Calculated properties

| compound | symmetry | case | theory | remark | density of electronic states g(E) within roughly 0.2 eV on either side of the Fermi level [states/eV per atom] |
|---|---|---|---|---|---|
| Co3TaB2 | P6/mmm | - | HSE12s | - | 0.277 |
| Nb2CSe2 | R-3m | -2% equibiaxial strain in (0001) | LDA | doubtful: the average over energy may be far from the value at the Fermi level itself, and can even change the other way | 0.212 |